{"formula": "Si on a Ru site at the Σ9 (221)[1-10] symmetric tilt grain boundary of CsCl-structured RuAl", "case": "site of lowest segregation energy, one solute atom per 0.80 nm²", "xc": "r2SCAN meta-GGA", "shortest Si-Ru distance from the solute [Å]": 2.36, "shortest Si-Al distance from the solute [Å]": 2.45, "Bader charge of the Si solute [e]": -0.26, "Voronoi volume of the Si solute [Å³]": 14.4}
{"formula": "silicon on Ru sites in the RuAl(110) / Ti-terminated TiN(111) coincidence interface", "case": "energetically preferred site, 1.64 nm² of interface per solute atom, 13:21 surface cells matched at 11.3°, mismatch strain of 1.7% and -1.2% taken up by TiN", "xc": "r2SCAN meta-GGA", "remark": "an idealized interface, with no sites tried inside the TiN", "shortest Si-Ru distance from the solute [Å]": 2.60, "shortest Si-Al distance from the solute [Å]": 2.61, "shortest Si-Ti distance from the solute [Å]": 2.74, "Bader charge of the Si solute [e]": -1.06, "Hirshfeld magnetic moment of the Si solute [μB]": 0.00, "Voronoi volume of the Si solute [Å³]": 14.9}
{"formula": "Si at the Mo(110)/Ru(0001) coincidence interface", "case": "most stable solute site, one solute atom every 1.05 nm², 15:16 match of surface cells, rotated 24.7°, Ru strained 3% and 0.9% in-plane", "xc": "r2SCAN meta-GGA", "remark": "an idealized interface, with no sites tried inside the Ru", "shortest Si-Ru distance from the solute [Å]": 2.42, "shortest Si-Mo distance from the solute [Å]": 2.56, "Bader charge of the Si solute [e]": -0.37, "Voronoi volume of the Si solute [Å³]": 15.0}
{"formula": "Si at the Σ7 (21-30)[0001] symmetric tilt grain boundary in hcp Ru", "case": "most stable site, one solute atom per 0.61 nm²", "xc": "r2SCAN meta-GGA", "shortest Si-Ru distance from the solute [Å]": 2.34, "Bader charge of the Si solute [e]": 0.59, "Voronoi volume of the Si solute [Å³]": 13.3}